First-principles data

Crystal, Symmetry, Case, Functional, Electron affinity χ [eV]
Sb2Te3, "Pnma, no. 62", "atomically thin sheet, 1 layer", PBE+D3(BJ), 4.01
KAgO2, P21/c, "(010) surface, 7.4 Å film", HSE06@PBE, 3.73